DFT results

* GeSiAs<sub>2</sub>O (Cc, monoclinic): GGA-PBEsol average distance from Si to the nearest atom 1.654 angstrom
* SnGe3Se4 (Cm): PET-OMat-S (machine-learned potential) volume 25.1 Å^3/atom
* wurtzite aluminium nitride (P6<sub>3</sub>mc, hexagonal): GW (G0W0@PBE) theoretical E<sub>gap</sub> 5.77 eV; vs observed: band gap 6.0 eV (direct)
* alpha-Ti (P63/mmc): GGA-PBE (remark: doubtful: the average over energy may be far from the value at the Fermi level itself, and can even change the other way) DOS near E<sub>F</sub> (about ±0.4 eV) 1.262 states/eV per atom